Calculated properties

At the ωB97M-V/SMD//B3LYP-D4 level, the aqueous cleavage of the Ge-O bond of GeCl2(OH)-OGeH3 (a cluster model of GeO2) by water (3 further explicit waters, in pure water, associative path) (remark: this method missed its lab check) shows a Gibbs energy of the fourth transition state relative to the separated reactants (Ge-O breaks, 25 °C) of 29.4 kJ/mol and a Gibbs energy of the product complex relative to the separated reactants (25 °C) of 17.9 kJ/mol.
At the rev-vdW-DF2 level, the splitting of surface-bound Ta(HBr)(NH)Br2 into surface-bound Ta(NH)Br2 and HBr on the nitrogen-terminated (10-11) face of the epsilon phase of TaN (remark: this method puts whole depositions too far uphill) shows a reaction energy (each species adsorbed separately) of -0.60 eV.
At the r²SCAN ΔSCF on r²SCAN+rVV10 geometries level, an O atom (in a molecule with no bond to the surface; bonded to H and C; donating an H bond to O) of intact adsorbed acetic acid on low-cristobalite SiO2 (101) facet carrying trimethylsilyloxy groups at 2.4/nm² and OH at 2.4/nm² (coverage 0.61 per nm²) (remark: not checked against measurements; one of several forms of this termination; at best metastable, as a reacted form is lower) shows a core-level O 1s binding-energy shift (relative to O bonded to H and C in gaseous AcOH) of -1.56 eV, an initial-state part of the O 1s shift (relative to O bonded to H and C in gaseous AcOH) of -0.29 eV and a final-state (screening) part of the O 1s shift (relative to O bonded to H and C in gaseous AcOH) of -1.27 eV.
At the r²SCAN+rVV10 level, α-PbO2-type TiO2 with 1 Ge for Ti in 8 formula units (stress-free, space group C2) (remark: not checked against measurements; the α-PbO2-type cell's phonons weren't tested) shows a mean bond length of Ti of 1.941 Å, an effective coordination number of Ti of 5.6, a mean bond length of Ge of 1.899 Å and an effective coordination number of Ge of 5.9.
According to r²SCAN+rVV10, the polar Pca2₁ phase of ZrO2 with 6.25 cat.% Ti ((001) film at -2% biaxial strain, one quasi-random Zr30Ti2O64 cell, uniform polarization reversal through the tetragonal structure) (remark: this method missed its lab check; real films switch at far lower fields) has an intrinsic coercive field from the path's steepest slope (forward) of 10.1 MV/cm and an intrinsic coercive field from the path's steepest slope (backward) of 11.5 MV/cm.
At the harmonic transition-state theory on r²SCAN+rVV10//rev-vdW-DF2 level, the reaction Ti(CH3CH(CH2)CH3)(CH3)Cl2* + H* → Ti(CH3)Cl2* + CH3CH(CH3)CH3* on Al-terminated γ-TiAl(110) (remark: the same calculation in rev-vdW-DF2 missed its lab check on barriers; a much lower path may exist; the slab's lower magnetic state isn't used) shows a log10 of the forward rate constant in s⁻¹ (200 °C, per site at unit coverages) of -1.4, a log10 of the forward rate constant in s⁻¹ (300 °C, per site at unit coverages) of 1.3 and a log10 of the forward rate constant in s⁻¹ (400 °C, per site at unit coverages) of 3.1.
At the transition-state theory on rev-vdW-DF2//r²SCAN+rVV10 level, RuO4 adsorbed on a full inhibitor layer of hexafluoroacetylacetone (enol) (bound by Hhfac + NH2* → C5HO2F6* + NH3; 1.7 per nm²), less one molecule per cell, on amorphous Si3N4 surface with 4.3 NH2 nm⁻² and 4.3 NH nm⁻² (1.16 nm² cell) (remark: not checked against measurements; one patch of a glass that a learned potential made; the slab has a lower form; with estimated vibrations) shows a Arrhenius activation energy of molecular desorption (250 °C) of 0.52 eV, a log10 of the rate constant of molecular desorption in s⁻¹ (150 °C) of 9.2, a log10 of the rate constant of molecular desorption in s⁻¹ (250 °C) of 10.4 and a log10 of the rate constant of molecular desorption in s⁻¹ (350 °C) of 11.2.
According to r²SCAN ΔSCF on r²SCAN+rVV10 geometries, a C atom (bonded to 3 H and N) of intact adsorbed MeNHNH2 on uncovered (111) face of copper (coverage 1.14 per nm²) (remark: not checked against measurements; the hole is probably overscreened in this small cell) has a core-level C 1s binding-energy shift (relative to C bonded to 3 H and N in gaseous MeNHNH2, after adding the adsorbate-free surface's work function) of -0.15 eV and a final-state (screening) part of the C 1s shift (relative to C bonded to 3 H and N in gaseous MeNHNH2, after adding the adsorbate-free surface's work function) of -2.21 eV.
According to harmonic transition-state theory on optB88-vdW//rev-vdW-DF2, the reaction MoO2Cl2* → MoOCl2* + O* on Mo(110) precovered with 10.7 Si per nm² (1.12 nm² cell) (remark: the same calculation in rev-vdW-DF2 missed its lab check on clean surfaces' barriers; an adsorbed state may be short-lived; the barrier may be too high, as the path starts above the reactants' lowest state; the saddle has no imaginary mode on a rigid slab; the surface itself rearranges; may be too fast, as any rise to the separated fragments isn't counted) has a log10 of the forward rate constant in s⁻¹ (200 °C) of 6.2, a log10 of the forward rate constant in s⁻¹ (300 °C) of 7.3 and a log10 of the forward rate constant in s⁻¹ (400 °C) of 8.1.
According to DFT (r2SCAN), an In atom (bonded to 5 O; to 6 O without the defect; 3.93 Å from the defect) at an O vacancy holding one H (charge -1; as H on metal; the missing O was bonded to 2 Ga and 1 Zn; nearest metals Zn at 1.6 Å, Ga at 1.8 Å, Ga at 1.9 Å, Zn at 3.2 Å and In at 3.3 Å) in amorphous InGaZnO4 (remark: such values missed their lab check, which had only other elements; a learned potential made the glass; it may ionize in a larger cell; metals trap two of the electrons, and in HSE06 such forms are almost never as stable as charge +1) has a quadrupole coupling C_Q of ¹¹⁵In of 226 MHz and a field-gradient asymmetry η of 0.70.
According to rev-vdW-DF2//r²SCAN+rVV10, the reaction 1/2 H2(g) → H(surface) on initially bare (111)-oriented bixbyite In2O3 after a surface uptake of 2.3 × 10¹⁴ H atoms/cm² (1.78 nm² cell) (remark: not checked against measurements; electrons probably enter the slab's conduction band, so it's sensitive to the cell and method) has a mean reaction energy (from zero up to this coverage) of -0.63 eV.
At the r²SCAN+rVV10 level, a shorted parallel-plate capacitor made of (0001)-oriented WZ AlN and (111)-oriented, silicon-terminated CoSi2 electrodes (8 cation planes thick, fluorite-type CoSi2 strained to fit the film, abrupt single-domain model, at the interface that the polarization points away from) (remark: not checked against measurements; an electrode reconstructed) shows a distance from the film's outermost cations to the electrode's first plane of 2.36 Å, a buckling of the electrode's first plane of 0.11 Å, a Bader charge of the nearer half of the electrode of 6.07 e/nm², a mean Bader charge of the film's outermost N of -2.36 e and a greatest height of the film's N beyond its outermost cations of 0.61 Å.
According to DFT (r2SCAN), F trapped at a vacancy of N in ZrN [Fm-3m] (F next to 6 Zr) has a Bader charge of F of -0.93 e and a Bader volume of F of 10.8 Å³.
According to DFT (r2SCAN), an O vacancy with added Cl near the interface of amorphous HfO2 on amorphous InGaZn4O7 (0.2 Å into the amorphous HfO2 from interface 1) (remark: one site in one model; shallow levels aren't counted) has a stable charge across the gap of amorphous InGaZn4O7 of 1 e.
According to DFT (LDA), anatase TiO2 co-doped with 1 Al and 1 V on Ti sites per 16 formula units (lowest arrangement found, stress-free, space group P1, the ideal anatase cell's axes a ≤ b) (remark: not checked against measurements; includes local shifts around the defects) has a mean polar displacement of Ti along a of 0.005 Å, a mean polar displacement of Ti along b of 0.003 Å and a mean polar displacement of Ti along c of 0.006 Å.
At the HSE06 on r²SCAN geometries level, an ordered alloy with Al on 1 of 4 Ga sites in GaAs [F-43m] (neutral Ga3AlAs4 cell of symmetry P-43m, in shear on (111) along [11-2], other stresses relaxed) (remark: on a coarse k-mesh that may miss the band edges) shows a band gap (from the highest filled to the lowest empty level, so zero if the guest adds carriers, at r2SCAN's highest stress) of 0.00 eV.
According to scalar-relativistic r²SCAN, a pair of neutral Sn and Te atoms in vacuum (lowest electronic state found, positive if the Te end is positive) has a dipole moment (0.35 Å apart) of 0.00 D, a dipole moment (0.4 Å apart) of 0.09 D, a dipole moment (0.45 Å apart) of 0.63 D, a dipole moment (0.5 Å apart) of 1.05 D, a dipole moment (0.6 Å apart) of -0.13 D and a dipole moment (0.7 Å apart) of 0.61 D.
According to hybrid DFT (HSE06), Nb3Se4 [P63/m, no. 176] (r2SCAN structure) has a mean Fermi velocity of 3.78 ×10⁵ m/s.
According to DFT (r2SCAN), the potassium interstitial (K(i)) in 3C-SiC [F-43m, no. 216] has a Bader charge of the K atom (defect charge +1) of 0.55 e and a Bader charge of the K atom (defect charge 0) of 0.54 e.
At the rev-vdW-DF2 level, CH3C(CH)CH2(ads) on RhAl(110) with Al/Rh termination shows a shortest bond from adsorbate C to surface Rh of 2.11 Å, a shortest bond from adsorbate C to surface Al of 2.17 Å and a longest C-C bond length within the adsorbate of 1.51 Å.
At the DFT (r2SCAN) level, an excess Cu atom in non-crystalline ZrSiO4 (charge +1, mean over cells) (remark: a learned potential made the glass) shows a Bader charge of Cu (at the start of migration) of 0.73 e, a net spin moment (at the start of migration) of 0 μB, a distance from Cu to its nearest atom (at the start of migration) of 1.85 Å and a strain energy of the glass (at the start of migration) of 0.65 eV.
At the r²SCAN+rVV10 level, Sb-substituted wurtzite AlN (25% cation-site substitution) (stress-free, one quasi-random Al36Sb12N48 cell) (remark: the same calculation in HSE06 missed its lab check) shows a calculated band gap (counting any defect levels) of 1.08 eV.
According to DFT-PBEsol, the band of the bend of SiH bonded to C and two Si (mixed with the skeletal bend at C bonded to four Si; antisymmetric Si-C stretch of C bonded to four Si; the lower in wavenumber of 2 such; 2 modes per cell) at the reacting site after the step SiH2Cl2(g) → SiHCl2* + H* (at the two atoms of one dimer (bare Si and bare C)) on silicon (001) (clean, 2x1 reconstruction) (2.4 nm² cell) (remark: not checked against measurements; the product may have lower forms; less sure, as it couples to atoms that were held; rough, from few k-points) has an infrared intensity (per cell, summed over both in-plane directions) of 1100 km/mol.
According to transition-state theory on optB88-vdW//r²SCAN+rVV10, the reaction HfCpCl3 → Hf(C5H5)Cl2* + Cl* (HfCpCl3 = trichloro(cyclopentadienyl)hafnium) on a-Ta2O5 (4.7 OH/nm²) (1.27 nm² cell, gas at 10 Pa) (remark: r2SCAN+rVV10 missed its lab check on sticking probabilities; includes a surface proton's move; one patch of a glass that a learned potential made; the saddle may be that of another motion; the slab has a lower form) has a log10 of the rate constant of the reaction from the adsorbed state in s⁻¹ (250 °C) of 3.6.